Simulation summary

With r2SCAN meta-GGA, we obtain for EuSiO₂(OH)₂ [C2, no. 5] (remark: the magnetic order is undecided) a magnetic moment of 0.88 μB/atom.
With r2SCAN meta-GGA, we obtain for Na2Au [Pnma] a magnetic moment of 0.00 μB/atom.
Calculations on ThIr₃B₂ [P6/mmm, no. 191] with r2SCAN meta-GGA yield a magnetic moment of 0.03 μB/atom.
With r2SCAN meta-GGA, we obtain for NaSrZrSbO₆ [F4̄3m, no. 216] a magnetic moment of 0.00 μB/atom.
Calculations on MnGeN₂ [P4̄m2, no. 115] with r2SCAN+rVV10 yield a magnetic moment of 0.00 μB/atom.
Calculations on Lu₂Hf₂O₇ pyrochlore with r2SCAN meta-GGA yield a magnetic moment of 0.00 μB/atom.
Calculations on Ga(OH)F₂ [C2/c, no. 15] with r2SCAN+rVV10 yield a magnetic moment of 0.00 μB/atom.
With r2SCAN meta-GGA, we obtain for Na₅Co₃O₈ [C2/m, no. 12] (remark: the magnetic order is undecided) a magnetic moment of 0.12 μB/atom.
Calculations on BeTe [P4₂/mnm, no. 136] with r2SCAN meta-GGA yield a magnetic moment of 0.00 μB/atom.
Calculations on Rb₂LiAlF₆ [P3̄m1, no. 164] with r2SCAN0 yield a magnetic moment of 0.00 μB/atom.
With r2SCAN+U, we obtain for TlMnCl₃ [P4/mbm, no. 127] a magnetic moment of 0.00 μB/atom.
Calculations on Sr₂Br₃ [P6₃mc, no. 186] with HSEsol yield a magnetic moment of 0.00 μB/atom.